interstitial C near the interface of Al2O3 on 4H-SiC(0001), 1.1 Å into the amorphous Al2O3 from interface 1, the Si face, (0001), of 4H-SiC against Al2O3, bonded to 1 Al + 2 O at charge +2, bonded to 3 Al + 1 O at charge -2 | HSE06 (remark: one site in one model; shallow levels aren't counted; includes a wider rearrangement of the stack; the defect moves or rebonds away from this site; its depth differs with its charge) | stable charge state at the VBM of 4H-SiC: 2 e | stable charge state for E_F at the 4H-SiC conduction band minimum: -2 e
Si on C's site near the interface of SiO2 on the polar faces of 4H-SiC (model 3), 6.4 Å into the 4H-SiC from interface 1, the Si face, (0001), of 4H-SiC against SiO2, at a site bonded to 4 Si | r2SCAN (remark: one site in one model; shallow levels aren't counted) | stable charge state at the VBM of 4H-SiC: 1 e | stable charge state for E_F at the 4H-SiC conduction band minimum: 0.00 e